Simulation summary

When Hg2Zn4SSe5 [Cm, no. 8] is calculated with Stillinger-Weber (force field), the bulk modulus K is 64 GPa. When Pt3CuAl2 [P3m1] is calculated with r2SCAN meta-GGA, the bulk modulus K is 182 GPa. We ran PET-OMat-S (machine-learned potential) on CoZn8 [P-62m, no. 189] and found that its bulk modulus K is 76 GPa. When ThTlAuSe3 [Cmcm, no. 63] is calculated with MACE-MPA-0 (machine-learned potential), the bulk modulus K is 27 GPa. When GeMgSe2 [Cmc21, no. 36] is calculated with PET-OMat-S (machine-learned potential), the bulk modulus K is 29 GPa. When LiCa2AlSe4 [I-4, no. 82] is calculated with DFT (PBEsol), the bulk modulus K is 26 GPa. We ran PET-OMAD-S (machine-learned potential) on Sc2ZrPd [P4/mmm, no. 123] and found that its bulk modulus K is 81 GPa. When TiRu3 [I4/mmm, no. 139] (lattice fixed to that of TiAl3) is calculated with DFT (PBEsol), the bulk modulus K is 151 GPa.